First-principles data

Calculations on randomly distributed substitutional Ru on Al sites in RuAl (ruthenium monoaluminide) (space group No. 221) (Mott two-current model, 2.8 in every 100 lattice sites, equivalent to 6% of Al sites, spins initialized ferromagnetically, lattice vibrations neglected, direction-averaged) with r²SCAN + Kubo-Greenwood on PBEsol geometries (remark: spin mixing could raise it; this functional tends to overestimate metals' moments) yield a residual resistivity ρ0 of 19.0 μΩ-cm and a ρ_res/c (c = defect concentration) of 6.7 μΩ cm per % of sites.